Calculated properties

Ni₂Cu₁₀AgAu₁₁ (P4/mmm) by DFT (r2SCAN) => net spin moment 0.0 Bohr magnetons per atom
In₈As₇PS₃₂ (P4̄) by r2SCAN+rVV10 => net spin moment 0.0 Bohr magnetons per atom
Ag₃Cl₄ (R3̄m) by r2SCAN+rVV10 (remark: the magnetic order is undecided) => net spin moment 0.1 Bohr magnetons per atom
Rb2CuAs (Cmcm) by DFT (r2SCAN) => net spin moment 0.0 Bohr magnetons per atom
Li₂PtSb (F4̄3m) by r2SCAN+rVV10 => net spin moment 0.0 Bohr magnetons per atom
Li₂Ca₂IF₅ (P4/nmm) by DFT (r2SCAN) => net spin moment 0.0 Bohr magnetons per atom
ZrFe6Sn6 (P6/mmm) by DFT (r2SCAN) => net spin moment 0.0 Bohr magnetons per atom
K₅Au₃Hf₄O₁₂ (C2/m) by DFT (r2SCAN) => net spin moment 0.0 Bohr magnetons per atom
NaNb₄C₂N₃ (R3̄m) by DFT (r2SCAN) => net spin moment 0.0 Bohr magnetons per atom
CsLi₅Nb₆O₁₂ (P3̄) by DFT (r2SCAN) => net spin moment 0.0 Bohr magnetons per atom
La4O4Te (I4/mmm) by r2SCAN+D4 => net spin moment 0.0 Bohr magnetons per atom
Mg₆SbPN₂ (P4/mmm) by DFT (r2SCAN) => net spin moment 0.0 Bohr magnetons per atom
AgGaCl4 (P-42c) by hybrid DFT (HSE06) => net spin moment 0.0 Bohr magnetons per atom
Be₃AlAsTe₃ (P3m1) by r2SCAN+rVV10 => net spin moment 0.0 Bohr magnetons per atom
BiIrS (P213) by DFT (r2SCAN) => net spin moment 0.0 Bohr magnetons per atom
Hf₃IrSi₃ (C2/m) by DFT (r2SCAN) => net spin moment 0.0 Bohr magnetons per atom
CuCd₁₅Ge₁₅BiAs₃₂ (P4̄) by HSEsol => net spin moment 0.0 Bohr magnetons per atom
CoGa₂Al₂ (P4mm) by DFT (r2SCAN) => net spin moment 0.0 Bohr magnetons per atom
sinhalite (MgAlBO₄) by hybrid DFT (HSE06) => net spin moment 0.0 Bohr magnetons per atom
Sc₆SiSe₅ (C2/m) by DFT (r2SCAN) => net spin moment 0.0 Bohr magnetons per atom
Ru₂Nb₃O₁₀ (P4₂/mnm) by DFT (r2SCAN) (remark: the magnetic order is undecided) => net spin moment 0.1 Bohr magnetons per atom
LaYMgTeSe3 (Pnma) by DFT (r2SCAN) => net spin moment 0.0 Bohr magnetons per atom
MgBeSn2P4 (I-4) by hybrid DFT (HSE06) => net spin moment 0.0 Bohr magnetons per atom
YInSe₃ (Cmc2₁) by r2SCAN+rVV10 => net spin moment 0.0 Bohr magnetons per atom
SrZr₄N₅ (C2/m) by DFT (PBEsol) => net spin moment 0.0 Bohr magnetons per atom
GaVO₄ (C222₁) by DFT (r2SCAN) => net spin moment 0.0 Bohr magnetons per atom
LaB₉ (P3̄m1) by r2SCAN+rVV10 => net spin moment 0.0 Bohr magnetons per atom
Cs₃Mo₂O₈ (P1) by r2SCAN+U => net spin moment 0.0 Bohr magnetons per atom
YPd₂P₂ (I4/mmm) by DFT (r2SCAN) => net spin moment 0.0 Bohr magnetons per atom
Ti₂OsAl (Fm3̄m) by DFT (r2SCAN) => net spin moment 0.0 Bohr magnetons per atom
Li9W11N20 (C2/m) by DFT (r2SCAN) => net spin moment 0.0 Bohr magnetons per atom
Ni₆Cu₃GaSi₂ (P3̄m1) by DFT (r2SCAN) => net spin moment 0.0 Bohr magnetons per atom